Simulation summary

Within r²SCAN, an As dangling bond (backed by one As, one Ga and one In) with added NH2 near the interface of Al2O3 on As-terminated In0.5Ga0.5As(001) (1.3 Å into the In0.5Ga0.5As from interface 2, the lower As-terminated (001) face of In0.5Ga0.5As against Al2O3) (remark: one site in one model; shallow levels aren't counted; a lower structure may be missing; the passivant also bonds to other atoms; its depth differs with its charge) is found to have a stable charge across the gap of In0.5Ga0.5As of 0.00 e.